- initially bare a-InGaZnO4 with 1.7 HCl adsorbed per nm², 1.16 nm² slab cell: r2SCAN+rVV10 (remark: a rebuilt layer, which a real surface needn't reach; one patch of a glass that a learned potential made) mean net atomic charge (Bader) of added H with 1 O neighbours 0.60 e, mean H-O bond length for added H bonded to 1 O 0.972 Å
- a rearranged form of amorphous SiO2 with OH, after adsorbing 5.5 HCl per nm², 1.45 nm² cell: r2SCAN+rVV10 (remark: a rebuilt layer, which a real surface needn't reach; one patch of a glass that a learned potential made) mean net atomic charge (Bader) of added H with 1 O neighbours 0.65 e, mean H-O bond length for added H bonded to 1 O 0.998 Å
- AlN(0001), with NH2 on three in four of the top Al atoms and NH3 on the rest, after adsorbing 8.0 HF per nm², 1.00 nm² cell: r2SCAN+rVV10 (remark: the polar slab has an unscreened field) mean net atomic charge (Bader) of added F with 1 Al neighbours -0.89 e, mean F-Al bond length for added F bonded to 1 Al 1.690 Å
- silicon (111) surface, fully hydrogen-terminated with one H per top Si atom, after adsorbing 3.5 HCl per nm², 1.15 nm² slab cell: r2SCAN+rVV10 (remark: a rebuilt layer, which a real surface needn't reach) mean net atomic charge (Bader) of added H with 1 Si neighbours -0.67 e, mean H-Si bond length for added H bonded to 1 Si 1.485 Å
- fluorinated bixbyite In2O3(111) (3.4 bridging F/nm²) after adsorption of 3.4 HF/nm², 1.78 nm² slab cell: r2SCAN+rVV10 (remark: a rebuilt layer, which a real surface needn't reach) mean net atomic charge (Bader) of added F with 3 In neighbours -0.79 e, mean F-In bond length for added F bonded to 3 In 2.216 Å
- wurtzite-phase ZnO(0001), hydroxylated at 5.6 bridging OH per nm², with a subsequently adsorbed load of 1.8 HCl per nm², 1.08 nm² slab cell: r2SCAN+rVV10 (remark: a rebuilt layer, which a real surface needn't reach; the polar slab has an unscreened field) mean net atomic charge (Bader) of added Cl with 1 Zn neighbours -0.71 e, mean Cl-Zn bond length for added Cl bonded to 1 Zn 2.292 Å
- (001) surface of hydroxylated monoclinic HfO2, 7.6 bridging OH groups per nm², following adsorption of 7.6 HCl per nm², 1.05 nm² slab cell: r2SCAN+rVV10 mean net atomic charge (Bader) of added Cl with 1 Hf neighbours -0.70 e, mean Cl-Hf bond length for added Cl bonded to 1 Hf 2.573 Å
- β-Si3N4(0001) with 6.0 OH and 6.0 NH per nm², after replacing 6.0 OH per nm² by F, 1.50 nm² cell: r2SCAN+rVV10 (remark: the starting surface has a lower form) mean net atomic charge (Bader) of added F with 1 Si neighbours -0.88 e, mean F-Si bond length for added F bonded to 1 Si 1.594 Å
- fluorinated MgO(111), with 13.1 bridging F per nm², after replacing 2.2 O per nm² by 2 F each, 0.92 nm² cell: r2SCAN+rVV10 (remark: a rebuilt layer, which a real surface needn't reach) Bader charge averaged over added fluorine atoms that each bind 4 Mg and sit over 0.6 Å below one or more of those -0.93 e, average F-Mg bond length for added F bonded to 4 Mg (at least one of them more than 0.6 Å above the F) 2.080 Å
- rearranged form of bare β-Ga2O3(010), after replacing 7.3 O per nm² by S, 1.37 nm² slab cell: r2SCAN+rVV10 (remark: a rebuilt layer, which a real surface needn't reach) mean net atomic charge (Bader) of added S with 3 Ga neighbours -0.87 e, mean S-Ga bond length for added S bonded to 3 Ga 2.341 Å
- hydroxyl-terminated anatase TiO2(001) (4.7 μ1-OH nm⁻²) after HF adsorption at 4.7 nm⁻², 1.28 nm² slab cell: r2SCAN+rVV10 (remark: a rebuilt layer, which a real surface needn't reach) mean net atomic charge (Bader) of added F with 1 Ti neighbours -0.69 e, mean F-Ti bond length for added F bonded to 1 Ti 1.833 Å